{"formula": "V2WFe", "sg": "#123", "xc": "DFT (r2SCAN)", "remark": "metallic, and in good metals electrons carry most of the heat", "minimum lattice thermal conductivity [W m⁻¹ K⁻¹]": 1.0}
{"formula": "V2MoMn3", "sg": "#123", "xc": "DFT (r2SCAN)", "remark": "metallic, and in good metals electrons carry most of the heat", "minimum lattice thermal conductivity [W m⁻¹ K⁻¹]": 1.0}